First-principles data

orthorhombic Al5As3P2 (space group Imm2) was studied in GFN1-xTB (tight binding), where its V/N equals 21.5 A^3/atom.

Within GFN1-xTB (tight binding), rhombohedral GeSi4 (space group R-3m) (uniaxial [1-100] strain of -1.5%) is found to have a V/N of 22.2 A^3/atom.